hexagonal GaN, Ga-site Mo, charge +3, no free-carrier scattering, 1e20 defects/cm³
functional: HSE06 (partly with r2SCAN force constants) + T-matrix and Boltzmann transport
remark: the same calculation in r2SCAN missed its lab check on dopants that give free carriers; the defect's scattering is probably a little low; from a small supercell, whose images affect the defect strongly
lattice thermal conductivity perpendicular to the c axis at room temperature: 128 W m-1 K-1
lattice thermal conductivity along the c axis at room temperature: 115 W m-1 K-1